Ag$_4$HClBr$_2$ [P2/m] by HSE -> average distance from the Ag site to its 6 nearest neighbors 2.722 Å
Tl$_4$AgBr$_3$I$_2$ [C2/m] by r²SCAN -> average distance from the Ag site to its 6 nearest neighbors 3.080 Å
Ag5H3F2 [C2/m] by r²SCAN -> average distance from the Ag site to its 6 nearest neighbors 2.329 Å
Ag$_2$NaInI$_4$ [P2/m] by r²SCAN -> average distance from the Ag site to its 6 nearest neighbors 3.097 Å
Ag3AlGa2O6 [C2/m] by GGA-PBEsol -> average distance from the Ag site to its 6 nearest neighbors 2.555 Å
AgAuICl [Cm] by GGA-PBEsol -> average distance from the Ag site to its 6 nearest neighbors 2.996 Å